formula & space group & case & functional & result \\
\hline
Bi$_3$Te$_2$Se & P-3m1, No. 164 & point defect Sb$_{\mathrm{Bi}}$ (site 2 of 3), 1 of 18 replaced & r2SCAN+rVV10 & length of lattice vector a 4.338 angstrom; cell length c 24.43 angstrom; average nearest-neighbor distance at the 6-coordinate dopant site 3.039 angstrom; relative change in volume per atom -0.315 % \\
BaMn2Al9 & P6/mmm & - & PBEsol & length of lattice vector a 8.083 angstrom; cell length c 3.871 angstrom \\
GaAl$_7$As$_4$Sb$_4$ & R3m, No. 160 & point defect S$_{\mathrm{Sb}}$ (site 2 of 4), 1 of 12 replaced & r2SCAN & length of lattice vector a 4.178 angstrom; cell length c 81.74 angstrom; average nearest-neighbor distance at the 4-coordinate dopant site 2.474 angstrom; relative change in volume per atom -1.076 % \\
BaCuBiTe$_3$ & P2$_1$/m, No. 11 & - & HSE06 & length of lattice vector a 9.560 angstrom; cell length b 4.468 angstrom; cell length c 9.788 angstrom; ρ 6.476 g/cm^3; avg. NN distance r$_{NN}$ 2.959 angstrom; conventional unit cell angle β 103.5 ° \\
Gd2O3 & Ia-3 & Hf substituting for Gd (site 1 of 2), 1 in 16 & PBEsol & length of lattice vector a 10.68 angstrom; average nearest-neighbor distance at the 6-coordinate dopant site 2.115 angstrom; relative change in volume per atom -1.078 % \\
Zr$_2$Sc$_{16}$As$_6$P$_9$S$_3$ & P1, No. 1 & two solute atoms near each other & r2SCAN & length of lattice vector a 8.461 angstrom; cell length b 10.01 angstrom; cell length c 10.01 angstrom; shortest Zr···Zr pair distance d$_{min}$ 3.626 angstrom \\
reznitskyite (CaMgVO$_4$F) & - & point defect Sr$_{\mathrm{Ca}}$, 1 of 4 replaced & HSE06 & length of lattice vector a 6.816 angstrom; cell length b 9.028 angstrom; cell length c 7.183 angstrom; average nearest-neighbor distance at the 7-coordinate dopant site 2.564 angstrom; relative change in volume per atom 1.651 % \\
wurtzite-stannite copper zinc germanium sulfide & - & point defect In$_{\mathrm{Ge}}$, 1 of 4 replaced & r2SCAN & length of lattice vector a 7.447 angstrom; cell length b 6.525 angstrom; cell length c 6.211 angstrom; average nearest-neighbor distance at the 4-coordinate dopant site 2.451 angstrom; relative change in volume per atom 1.809 % \\
Cd$_5$CuZnSTe$_6$ & P1, No. 1 & two solute atoms near each other & r2SCAN & length of lattice vector a 7.683 angstrom; cell length b 8.871 angstrom; cell length c 14.09 angstrom; shortest Cu···Cu pair distance d$_{min}$ 4.298 angstrom \\
Ba3Ir4Ge16 & Fmmm & - & r2SCAN & length of lattice vector a 9.281 angstrom; cell length b 9.281 angstrom; cell length c 22.32 angstrom \\
Cu$_2$Sn & P4/nmm, No. 129 & point defect Bi$_{\mathrm{Sn}}$, 1 of 8 replaced & r2SCAN & length of lattice vector a 3.933 angstrom; cell length c 6.186 angstrom; average nearest-neighbor distance at the 9-coordinate dopant site 2.810 angstrom; relative change in volume per atom 1.616 % \\
Ti10Ge7 & P-31m & - & r2SCAN & length of lattice vector a 7.674 angstrom; cell length c 5.307 angstrom \\
zinc peroxide (ZnO$_2$) & Pa-3, No. 205 & point defect Ga$_{\mathrm{Zn}}$, 1 of 16 replaced & r2SCAN & length of lattice vector a 4.873 angstrom; average nearest-neighbor distance at the 6-coordinate dopant site 2.002 angstrom; relative change in volume per atom 0.021 % \\
HfTaSi & P4/nmm & - & r2SCAN & length of lattice vector a 3.805 angstrom; cell length c 7.339 angstrom; ρ 12.12 g/cm^3; avg. NN distance r$_{NN}$ 2.718 angstrom; closest atom–atom distance 2.690 angstrom \\
PbSnTe$_2$ & Amm2, No. 38 & - & r2SCAN+rVV10 & length of lattice vector a 4.610 angstrom; cell length b 4.531 angstrom; cell length c 12.56 angstrom \\
Ga$_2$AlSb$_3$ & Cc, No. 9 & - & r2SCAN & length of lattice vector a 7.532 angstrom; cell length b 13.05 angstrom; cell length c 7.534 angstrom; conventional unit cell angle β 109.5 ° \\